crystal & space group & system & method & remark & result \\
\hline
(001) CoNi surface & Fd$\bar{3}$m & 6.9 Å film & r2SCAN & doubtful & net moment 1.3 μB/atom \\
Ta2Co & I4/mcm & (101) surface, 3.9 Å film & PBE & - & mean distance to the nearest neighbour 2.382 Å; distance between the film's outermost nuclei 2.067 Å; shortest distance between two atoms 2.337 Å \\
ThCr2Si2-type BaRu2As2 & I4/mmm & (101) surface, 4.0 Å film & PBE & - & surface energy 1.2 J/m2 \\
Ta$_{2}$AgAl$_{5}$ & P4/mmm & copper atom occupying a silver lattice site, 1 in 4 & r2SCAN & - & lattice constant a 3.869 Å; lattice constant c 8.574 Å; mean distance from the doped site to its 12 nearest neighbours 2.784 Å; change in volume per atom -1.228 % \\